First-principles data

When CrZrV2O6 (R3) is calculated with r2SCAN, the energy gain of the FM state over the most stable alternative spin configuration is -45 meV per magnetic atom. When Mg3Zn3Mn2Mo7ON14 (P3m1) is calculated with r2SCAN, the energy gain of the FM state over the most stable alternative spin configuration is -198 meV per magnetic atom. We ran r2SCAN+U on Zn<sub>4</sub>CuO<sub>5</sub> (I-4) (remark: the magnetic order is undecided) and found that its energy gain of the FM state over the most stable alternative spin configuration is 0.0 meV per magnetic atom. When Zr<sub>3</sub>CrSc<sub>3</sub>MgN<sub>8</sub> (R-3m) is calculated with r2SCAN (remark: the magnetic order is undecided), the energy gain of the FM state over the most stable alternative spin configuration is -2 meV per magnetic atom. When NiCs<sub>3</sub>O<sub>3</sub> (P-1) is calculated with r2SCAN+U, the energy gain of the FM state over the most stable alternative spin configuration is -1.3 meV per magnetic atom. We ran r2SCAN+U on PbCoSiO4 (P21) (remark: the magnetic order is undecided) and found that its energy gain of the FM state over the most stable alternative spin configuration is -2 meV per magnetic atom. When FeBaN<sub>3</sub> (Cmcm) is calculated with r2SCAN, the energy gain of the FM state over the most stable alternative spin configuration is -415.7 meV per magnetic atom. When CuPd4O5 (C2/c) is calculated with r2SCAN+U, the energy gain of the FM state over the most stable alternative spin configuration is -21 meV per magnetic atom. When potassium iron disulfide (P2<sub>1</sub>/c) is calculated with r2SCAN, the energy gain of the FM state over the most stable alternative spin configuration is -564 meV per magnetic atom. We ran r2SCAN+U on Bi3Co2NbO9 (P21/c) and found that its energy gain of the FM state over the most stable alternative spin configuration is -29 meV per magnetic atom. We ran r2SCAN on NaMnSe2 (R-3m) and found that its energy gain of the FM state over the most stable alternative spin configuration is 11 meV per magnetic atom. We ran r2SCAN+rVV10 on orthorhombic Y₂MnTe₇ (Cmcm, no. 63) and found that its energy gain of the FM state over the most stable alternative spin configuration is -399 meV per magnetic atom. When Fe<sub>4</sub>Ba<sub>2</sub>OS<sub>5</sub> (P2<sub>1</sub>) is calculated with r2SCAN, the energy gain of the FM state over the most stable alternative spin configuration is -157 meV per magnetic atom. We ran r2SCAN on Co<sub>2</sub>MnB<sub>4</sub> (Immm) and found that its energy gain of the FM state over the most stable alternative spin configuration is -82 meV per magnetic atom. We ran r2SCAN on NbTa<sub>4</sub>Ti<sub>3</sub>Gd<sub>4</sub>Ca<sub>3</sub>NaO<sub>28</sub> (P2/m) and found that its energy gain of the FM state over the most stable alternative spin configuration is -2 meV per magnetic atom. We ran r2SCAN+U on WCuBa<sub>2</sub>O<sub>6</sub> (Cmc2<sub>1</sub>) (remark: the magnetic order is undecided) and found that its energy gain of the FM state over the most stable alternative spin configuration is 0.0 meV per magnetic atom.